Calculated properties

Calculations on melt-quenched amorphous Hf0.57Al0.23Zr0.13La0.07O0.92N0.62 with r²SCAN with HSE06's shift (remark: a learned potential made the glass) yield a theoretical band gap energy by the Tauc method of 3.55 eV and a n(633 nm) of 2.290. With r2SCAN meta-GGA, we obtain for melt-quenched amorphous (SnO2)0.496(In2O3)0.195(Al2O3)0.18(Ga2O3)0.128 (remark: a learned potential made the glass) a static relative permittivity of 13.4. With r²SCAN+rVV10, we obtain for melt-quenched amorphous B46H27N27 (2.363 g/cm3) (remark: a learned potential made the glass) a modulus of elasticity in tension of 266 GPa, a mean coordination number of 4.01, a mean bond distance of 1.586 angstrom, a formation energy relative to the pure elements of -0.462 eV/atom and a scalar pressure of 10 GPa. Calculations on melt-quenched amorphous (TiO2)0.876(Nb2O5)0.124 with r²SCAN with HSE06's shift (remark: a learned potential made the glass) yield a theoretical band gap energy by the Tauc method of 3.94 eV and a n(633 nm) of 2.418.